Simulation summary

Q: What does PET-MAD-S 1.6 (machine-learned potential) give for rhombohedral RbScTe<sub>2</sub> in R-3m?
A: The formation energy is -1.5 eV/atom.

Task: estimate the PBEsol result for KScSe2 in R-3m (remark: without LO-TO splitting).
Answer: highest zone-center phonon frequency 275 cm-1

Task: estimate the AM05 result for half-Heusler GeIrTa.
Answer: mean electron effective mass 0.26 m_e

Task: estimate the HSE06 result for beta-platinic oxide in Pnnm (ε_[001] = -3%, uniaxial) (remark: without LO-TO splitting).
Answer: highest zone-center phonon frequency 778 cm-1
As measured, unstrained PtO2 (α, P-3m1) has a highest zone-centre phonon of 560 cm⁻¹ (Eg, highest of Raman-active modes only, Raman scattering).

Task: estimate the HSE06 result for rhombohedral FeLa<sub>2</sub>O<sub>6</sub>Zn in R-3 (at p = 15 GPa).
Answer: net magnetic moment 0.2 μB/atom

Task: estimate the r²SCAN+rVV10 result for trigonal Nb<sub>2</sub>Te<sub>6</sub>Zr in P-31m.
Answer: formation energy -0.7 eV/atom

Task: estimate the HISS result for cubic NNi<sub>3</sub>Pt in Pm-3m.
Answer: volume 11 Å³/atom

Task: estimate the optB88-vdW result for trigonal NbPtS<sub>6</sub>Sn in P3m1.
Answer: volume 21 Å³/atom

Task: estimate the r²SCAN+D3(BJ) result for monoclinic Al<sub>2</sub>SSe<sub>2</sub> in Cm.
Answer: hole mass (harmonic mean over directions) 0.911 m_e

Q: What does LDA give for triclinic BiS<sub>12</sub>Sb<sub>5</sub>Sc<sub>2</sub> in P1 (remark: doubtful)?
A: The mean electron effective mass is 0.57 m_e.

Task: estimate the PBEsol result for trigonal Ir<sub>2</sub>O<sub>6</sub>Sr in P-31m.
Answer: volume 14 Å³/atom

Q: What does HISS give for tetragonal iron monosulfide (FeS) in P4/nmm (ε_[100] = -1%, uniaxial)?
A: The density of states within about 0.2 eV of the Fermi level is 0.302 states/eV per atom and the mean Fermi velocity is 4.792 10⁵ m/s.